Computed values

We ran the study of adsorption in BEEF-vdW (on RPBE's structures) on the NiPtSi (11-21) surface in P-62m and found that its BEEF-vdW error estimate for E_ads(C) is 0.47 eV.